Calculated properties

r2SCAN+rVV10 predicts that LiInTeSe (space group Cc) (remark: no self-trapped carrier was found) has a hole self-trapping energy of 0.00 eV.
DFT (r2SCAN) gives N3O2Zr8 (space group R-3m, rhombohedral) a bulk modulus of 179 GPa.
DFT (r2SCAN) gives NPr3Tl (space group Pm-3m, cubic) an energy of formation of -0.94 eV/atom.
r2SCAN+rVV10 predicts that zirconium trisulfide (ZrS3) (space group P2_1/m, monoclinic) has a binding energy of a hydrogen-like donor of 202.4 meV, an orbital radius of a hydrogen-like donor of 3.8 Å and a static permittivity that screens a point charge of 9.6.